First-principles data

BaRhSbO6 (space group No. 149); r²SCAN; mean Bader charge on barium atoms: 1.72 e; mean Bader charge on rhodium atoms: 1.84 e; mean Bader charge on antimony atoms: 3.00 e; mean Bader charge on oxygen atoms: -1.09 e
rock-salt neptunium monosulfide; r²SCAN; mean Bader charge on neptunium atoms: 1.54 e; mean Bader charge on sulfur atoms: -1.54 e